| Compound | Symmetry | Case | Functional | Remark | Result | experiment |
|---|---|---|---|---|---|---|
| tetragonal CoIrNi2Cu8 | I4/mmm | - | AM05 | doubtful | spin polarisation near the Fermi level -23.10 % | - |
| tetragonal Hf4PtPd | P4/mmm | +2.4% uniaxial strain along [001] | GGA-PBEsol | - | theoretical band gap 0.00 eV | - |
| NiAs-type AuSn | - | - | GGA-PBEsol | - | phonon-limited resistivity at 300 K 10.8 μΩ cm | resistivity 8 μΩ cm (298 K) |
| YZn3Ni2 | Cmmm | - | DFT-LDA | doubtful: it includes the strain energy of another functional's geometry | formation energy -0.37 eV/atom | - |
| Nb2MoRu | Fm-3m | - | rSCAN | - | volume 16.2 Å³/atom | - |
| tetragonal AgZn2AlO4 | I-42m | - | DFT-LDA | without LO-TO splitting | highest zone-center phonon frequency 740 cm-1 | - |
| tetragonal MgMoAu2 | P4/mmm | - | HSE | - | theoretical band gap 0.00 eV | - |
| Na3CrMo2O6 | C2/m | - | PBEsol+DMFT | not the ground state | largest lasting moment of a d shell in the paramagnet 2.670 μB; largest instantaneous moment of a d shell 2.863 μB | - |